Calculated properties

When Pd₃Ag₂Sn(010) surface (Cmmm) (18.4-Å-thick slab) is calculated with vdW-DF, the workfunction is 4.33 eV.
When lithium at the copper position (Li_Cu) in Rh₄CuAl₃ (Pmmm) (1/4 substitution) is calculated with hybrid DFT (HSE06), the D(E) averaged from about 0.4 eV below to about 0.4 eV above EF is 0.267 states/eV per atom.
We ran MS-PBEl on YScPd₂(110) surface (P4/mmm) (7.1-Å-thick slab) and found that its workfunction is 3.26 eV.
When the (100) surface of Sn2MnTe4 (C2/m) (20.3 Å film) is calculated with MACE-MPA-0 (machine-learned potential), the surface energy γ is 0.24 J/m².
When YScAs(001) surface (P4/nmm) (15.5-Å-thick slab) is calculated with r2SCAN+SOC, the D(E) averaged from about 0.2 eV below to about 0.2 eV above EF is 0.875 states/eV per atom.
We ran DFT (PBEsol) on Mn substituting for Cd in CdAs2 (I4122) (1 in 16) and found that its net spin magnetisation per cell is 5 μ_B and its largest local spin magnetic moment μ_spin is 4.189 μ_B.
We ran r2SCAN+rVV10 on W₃Cr(110) surface (Fm-3m) (4.4-Å-thick slab) (remark: doubtful) and found that its D(E) averaged from about 0.2 eV below to about 0.2 eV above EF is 0.943 states/eV per atom.
We ran DFT (PBEsol) on SrLa₇(100) surface (Immm) (5.5-Å-thick slab) and found that its workfunction is 2.82 eV.
When Ba₂PbF₆(100) surface (Immm) (4.3-Å-thick slab) is calculated with HISS, the theoretical minimum direct band gap is 6.963 eV.
We ran hybrid DFT (HSE06) on KTlCdSnTe₄(010) surface (I222) (4.2-Å-thick slab) and found that its theoretical minimum direct band gap is 1.808 eV.
When a neutral missing aluminum atom (v_Al) (site 1 of 5) in AlN (R3m) (70-atom cell, N-rich growth conditions) is calculated with DFT (r2SCAN), the defect formation enthalpy ΔHf is 6.34 eV.
When I substituting for Se in Cu2HgSiSe2Te2 (C2) (1 in 8) is calculated with hybrid DFT (HSE06) (remark: doubtful), the substitution energy E_sub is 1.41 eV.
When a film with its surfaces parallel to the (110) planes of VMnAl₂ (~12 Å thick) is calculated with DFT (PBEsol), the largest local spin magnetic moment μ_spin is 1.897 μ_B.
We ran DFT (PBEsol) on Zr₃CoSi₂(100) surface (Pnma) (10.5-Å-thick slab) and found that its D(E) averaged from about 0.2 eV below to about 0.2 eV above EF is 0.682 states/eV per atom.
We ran hybrid DFT (HSE06) on Pb substituting for Ag in Rb5AgO2Te (P4/mmm) (1 in 4) and found that its theoretical energy of the lowest unoccupied state relative to the highest occupied state is 1.062 eV, its net spin magnetisation per cell is 1 μ_B and its largest local spin magnetic moment μ_spin is 0.060 μ_B.
When the (001) surface of ZrS2 (Fd-3m) (10.3 Å film) is calculated with DFT (LDA), the E_vac − E_CBM is 5.52 eV.